Calculated properties

With rSCAN, we obtain for Ti2Pd3Ag [P4mm] a density of electronic states g(E) within roughly 0.4 eV on either side of the Fermi level of 0.504 states/eV per atom.

Calculations on a neutral Ag-on-Mg antisite in MgAgZn2 [I-4m2] (32-atom cell) with r2SCAN+SOC yield a density of electronic states g(E) within roughly 0.4 eV on either side of the Fermi level of 0.226 states/eV per atom.